Computed values

Measurements on bulk SiC (3C, F-43m) find a band gap of 2.2 eV (298 K). We ran LDA on 3C-SiC(110) surface (12.4 Å film, hydrogen-capped) and found that its calculated band gap is 1.75 eV.